First-principles data

## InGaAsSb [P3m1]
DFT-PBEsol results
DOS near E_F (about ±0.2 eV): 0.105 states/eV per atom

## 2H-TaS2, isolated sheet, 2 layers
AM05 results
DOS near E_F (about ±0.2 eV): 0.732 states/eV per atom

## ZrTiSiGe [P2_1/m]
DFT-PBE results
DOS near E_F (about ±0.2 eV): 0.366 states/eV per atom

## MgZn2-type ZrRu2, (10-10) facet, 8.9 Å film
DFT-PBE results
DOS near E_F (about ±0.2 eV): 1.416 states/eV per atom

## TiSeTe [P3m1]
PBE+D3(BJ) results
DOS near E_F (about ±0.2 eV): 0.419 states/eV per atom
mean Fermi velocity ⟨v_F⟩: 3.858 10⁵ m/s

## Hf2CN [C2/m], (100) facet, 9.7 Å film
DFT-PBE results
DOS near E_F (about ±0.2 eV): 0.386 states/eV per atom

## TaNbC2 [C2/m]
DFT (r2SCAN) results
DOS near E_F (about ±0.2 eV): 0.340 states/eV per atom

## CoNiSi2 [Pmc2_1], (010) facet, 5.8 Å film
DFT-PBE results
DOS near E_F (about ±0.2 eV): 0.780 states/eV per atom

## WMo [Cmmm], (100) surface, 7.9 Å film
DFT-PBE results
DOS near E_F (about ±0.2 eV): 1.291 states/eV per atom

## Au2Cu [P-3m1], (0001) facet, 6.6 Å film
DFT-PBEsol results
DOS near E_F (about ±0.2 eV): 0.314 states/eV per atom

## TiMoSi2, (100) thin film, about 8 Å thick (on the ordered crystal's own axes)
DFT (r2SCAN) results
DOS near E_F (about ±0.2 eV): 0.664 states/eV per atom

## Zn3SiSe [P3m1], isolated sheet, 2 layers
rev-vdW-DF2 results
DOS near E_F (about ±0.2 eV): 0.214 states/eV per atom